Simulation summary

SiO(ads) → O(ads) + Si(ads) on Mo(110) with 10.7 O atoms per nm² preadsorbed, slab cell with a surface area of 1.12 nm² by RPBE//rev-vdW-DF2 (remark: the layer has a lower arrangement that the search missed; the saddle has no imaginary mode on a rigid slab; the layer rearranges into a higher form than its reference, and a lower one may exist) → E_TS − E_IS, with the adsorbed reactant as initial state 0.82 eV, activation barrier for the back reaction starting from separately adsorbed products 1.20 eV, change in transition-state energy from the clean surface, with both energies relative to the gas 1.42 eV
CuAl(110) (C2/m), outer planes as cut: Cu/Al/Cu/Cu at depths of 0.0/0.4/0.6/1.0 Å, axes: 12.1 × 4.1 × 6.9 Å by rev-vdW-DF2 (remark: not checked against measurements) → work function 4.56 eV
adsorbed atomic N on (0001)-oriented ruthenium precovered with 1.9 × 10¹⁴ EtCp ligands/cm², slab cell with a surface area of 1.59 nm² by rev-vdW-DF2 → total net Bader charge summed over the adsorbate atoms -0.90 e, adsorption-induced work function change 0.07 eV, harmonic ν_max of the adsorbate 539 cm^-1
dissociation of adsorbed CHNH to adsorbed CH and NH on N-terminated ε-TaN(10-11) by harmonic transition-state theory on r²SCAN+rVV10//rev-vdW-DF2 (remark: the same calculation in rev-vdW-DF2 missed its lab check on barriers) → log10(k_f/s⁻¹) at 200 °C -4.8, log10(k_f/s⁻¹) at 300 °C -1.6, log10(k_f/s⁻¹) at 400 °C 0.7, log10 of the reverse rate coefficient in s⁻¹ per surface site at 300 °C, for unit coverages of the reacting species -10.4
unsupported (110) nanosheet comprising 8 cationic layers of m-HfO2 (P21/c), 1 × (2 N replacing 3 O) per surface in a 38 Å² cell by HSE06 on r²SCAN+rVV10 geometries (remark: this method missed its lab check; the k-mesh can miss a band edge) → ionization energy from the bulk VBM averaged over both surfaces 6.89 eV
gas-phase reaction V(OtBu)4 + NH3 → V(NH2)(OtBu)3 + tBuOH by PBE0-D3(BJ) (remark: not checked against measurements; the barrier from the reactants' complex may be much higher) → enthalpy of activation at 298 K (one step, relative to separated reactants) 76.8 kJ mol⁻¹, activation entropy at 298 K and 1 bar for a single step, relative to separated reactants -159 J/(mol K)
gas-phase dissociation Ru(acac)(CO)2 → Ru(acac)(CO) + CO, acac: acetylacetonato by r²SCAN-D4//ωB97X-D3(BJ) (remark: not checked against measurements) → dissociation energy at 0 K 2.61 eV
polar orthorhombic Hf0.5Zr0.5O2 (space group 29) with a cation-site Ti fraction of 6.25%, (111) film with ε_xx = ε_yy = +2% in the film plane, one Hf15Zr15Ti2O64 SQS supercell, homogeneous reversal, former spacer layers carrying the polarization afterwards and former polar layers acting as spacers by DFT-LDA (remark: not checked against measurements) → energy difference between the reversed and initial states at fixed dopant positions 0.0 meV per formula unit, c-axis spontaneous polarization, half the polarization change on switching 50.0 μC/cm2